{"compound": "trigonal ordered Ga0.5Al0.5N(11-20)", "space_group": "#156", "system": "d_slab = 7.9 Å", "method": "LDA", "remark": "doubtful: it includes the strain energy of another functional's geometry", "surface formation energy [J m⁻²]": 2.21}
{"compound": "rhombohedral LiFe6Si4", "space_group": "#166", "method": "LDA", "electronic DOS in a window of about ±0.4 eV centered on the Fermi energy [states/eV per atom]": 0.736, "spin polarization near EF [%]": -60.18, "maximum site-projected spin moment [Bohr magnetons]": 1.544}
{"compound": "rhombohedral ZnSnS2", "space_group": "#160", "system": "2D form, 3L", "method": "rev-vdW-DF2", "calculated minimum vertical band gap [eV]": 1.407}
{"compound": "GeSi2O6", "space_group": "C2", "system": "Al substituting for Si, 1 in 8", "method": "PBEsol", "a [Å]": 8.686, "b lattice parameter [Å]": 4.968, "unit-cell edge length c [Å]": 5.513, "mean dopant-site bond length (CN = 4) [Å]": 1.746, "lattice volume change on a per-atom basis [%]": 1.862}
{"compound": "monoclinic LiSbSe2", "space_group": "#11", "method": "HSE06", "calculated E_gap [eV]": 0.21}
{"compound": "InGaAl2O6", "space_group": "R3", "method": "PBE", "a [Å]": 5.083, "unit-cell edge length c [Å]": 13.58, "density [g/cm^3]": 5.485, "mean nearest-neighbour (NN) spacing [Å]": 1.939, "mean separation ⟨d⟩ between aluminum and its 6 closest neighbors [Å]": 1.960}
{"compound": "orthorhombic CsKAg2TiTe4", "space_group": "#28", "method": "LDA", "remark": "doubtful: it includes the strain energy of another functional's geometry", "ΔEf [eV atom⁻¹]": -0.66}
{"compound": "trigonal HfPtSe2Te2", "space_group": "#156", "system": "neutral V_Pt, 24-site supercell", "method": "optB88-vdW", "electronic DOS in a window of about ±0.4 eV centered on the Fermi energy [states/eV per atom]": 0.459}
{"compound": "orthorhombic TiHf2Si6", "space_group": "#21", "system": "neutral V_Hf, 36-site supercell", "method": "PBE", "electronic DOS in a window of about ±0.4 eV centered on the Fermi energy [states/eV per atom]": 0.429}
{"compound": "wurtzite InN", "space_group": "P63mc", "system": "(10-10) surface, 12.3 Å film", "method": "LDA", "remark": "doubtful: it includes the strain energy of another functional's geometry", "surface formation energy [J m⁻²]": 1.50}
{"compound": "GaSb", "system": "neutral Sb_i, Sb-rich limit, 32-atom supercell", "method": "PET-OMat-S (machine-learned potential)", "formation energy [eV]": 2.61}
{"compound": "trigonal ordered Mg0.5Cd0.5S0.5Te0.5", "space_group": "#156", "system": "Cu_Mg, 1 in every 9, with +1% equibiaxial strain parallel to (0001) in the ordered crystal's frame", "method": "MS2", "remark": "doubtful", "total spin moment ms of the cell [Bohr magnetons]": 1}
{"compound": "trigonal HfNb3Al2C2", "space_group": "#156", "method": "PBE", "a [Å]": 3.147, "unit-cell edge length c [Å]": 14.09}
{"compound": "orthorhombic TaWMo", "space_group": "#38", "method": "PET-OMAD-S (machine-learned potential)", "ΔEf [eV atom⁻¹]": -0.10}
{"compound": "trigonal YScAlN3(11-20)", "space_group": "#156", "system": "d_slab = 9.5 Å", "method": "PBE", "electron affinity [eV]": 1.98}
{"compound": "trigonal Zn2PBr", "space_group": "#156", "method": "r2SCAN", "mean atomic volume [A^3/atom]": 24.0}
{"compound": "rock-salt ZnO(001)", "system": "d_slab = 6.4 Å", "method": "MACE-MPA-0 (machine-learned potential)", "surface formation energy [J m⁻²]": 0.70}
{"compound": "orthorhombic Ru3Pt(100)", "space_group": "#44", "system": "d_slab = 5.4 Å", "method": "r2SCAN", "workfunction [eV]": 4.78}
{"compound": "tetragonal SrNi2As2", "space_group": "#139", "system": "neutral V_Sr, 25-site supercell", "method": "PBE", "average nearest-neighbor outward relaxation at the defect site [Å]": -0.004, "largest displacement of a host atom [Å]": 0.066}
{"compound": "monoclinic Ti3CN2(010)", "space_group": "#15", "system": "d_slab = 4.5 Å", "method": "PBEsol", "mean nearest-neighbour (NN) spacing [Å]": 2.054, "extent of the slab's atomic coordinates along the surface normal [Å]": 3.117, "minimum distance between any two atoms [Å]": 2.016}
{"compound": "trigonal Hf2ZrW3N6", "space_group": "#143", "method": "PET-MAD-S 1.6 (machine-learned potential)", "ΔEf [eV atom⁻¹]": -1.07}
{"compound": "Ba", "space_group": "Fm-3m", "system": "(111) surface, 14.3 Å film", "method": "r2SCAN", "mean nearest-neighbour (NN) spacing [Å]": 4.467, "extent of the slab's atomic coordinates along the surface normal [Å]": 10.94, "minimum distance between any two atoms [Å]": 4.467}
{"compound": "HfZr3O8", "space_group": "Pmm2", "system": "neutral O vacancy (site 2 of 6), 24-atom cell", "method": "PBE", "calculated largest Eg near the Fermi energy [eV]": 2.459, "calculated energy gap between occupied and unoccupied states [eV]": 1.028}
{"compound": "rhombohedral ordered ScGa0.5Al0.5O3", "space_group": "#146", "system": "neutral Li_i, 40-site supercell", "method": "LDA", "largest displacement of a host atom [Å]": 0.240}